DFT results

At the r2SCAN+rVV10//rev-vdW-DF2 level, CH3C(C)N surface species on an Al3Ta(110) slab with aluminum termination (remark: the same calculation in rev-vdW-DF2 missed its lab check) shows a formation energy (gas-phase references: CH4, NH3, H2) of 3.45 eV.
According to HSE06 (relaxed in HSE06), the N_O defect in a-In-Ga-Zn-O with a cation ratio of In:Ga:Zn = 4:1:1 (at an O site originally bonded to Ga at 1.98 Å, In at 2.11 Å, In at 2.23 Å, In at 2.43 Å, Fermi level at the conduction band minimum, against ½N2 and ½O2) (remark: a learned potential made the glass; not checked against measurements, and a related check on crystals missed; one site in one model) has an energy required to form the defect in charge state +1 of 5.67 eV, an energy required to form the defect in charge state 0 of 5.11 eV and an energy required to form the defect in charge state -1 of 4.37 eV.
At the HISS level, interstitial N2 in amorphous In-Zn-O (In:Zn = 1:3) (at a site beside a void where it rests at charge 0 as an N2 molecule, with N bonded to Zn at 2.23 Å, and N bonded to Zn at 2.38 Å, Fermi level at the conduction band minimum, against N2 gas) (remark: a learned potential made the glass; not checked against measurements; without dispersion; one site in one model) shows an energy required to form the defect in charge state 0 of 2.60 eV.
At the rev-vdW-DF2 level, Al(Me-amd) adsorbed on Al/Ni-terminated NiAl(110) (Me-amd: N,N'-dimethylacetamidinate) (remark: this method missed its lab check) shows a formation energy taking Al(s), CH4(g), NH3(g) and H2(g) as the reference states of 2.31 eV.
At the r2SCAN meta-GGA level, near-interfacial V_O in an amorphous Al2O3/InGa3Zn2O8 bilayer, both layers amorphous (5.0 Å into the amorphous InGa3Zn2O8 from interface 1, at a site bonded to 2 Ga + 2 Zn, Fermi level at the VBM of amorphous InGa3Zn2O8, against O2 molecules) (remark: one site in one model; includes a wider rearrangement of the stack; not checked against measurements) shows a formation energy of the +1 charge state of 2.25 eV and a formation energy of the 0 charge state of 3.43 eV.
According to r2SCAN+rVV10//rev-vdW-DF2, Ti(cyclo[CCHCHCHCH]) adsorbed on Si-terminated C49-TiSi2(021) (axes a < c < b) (remark: the same calculation in rev-vdW-DF2 missed its lab check) has a formation energy relative to Ti(s), CH4(g) and H2(g) of 4.12 eV.
At the r2SCAN+rVV10//rev-vdW-DF2 level, CH3CCHC(CH2)O adsorbed on the Al/Co-terminated CoAl(110) surface (remark: the same calculation in rev-vdW-DF2 missed its lab check; the slab's lower magnetic state isn't used) shows a formation energy (gas-phase references: CH4, H2O, H2) of 4.73 eV.
At the optB88-vdW//rev-vdW-DF2 level, CH2CC_ads on ruthenium (10-15) (remark: the same calculation in rev-vdW-DF2 missed its lab check) shows a formation energy relative to CH4(g) and H2(g) of 2.22 eV.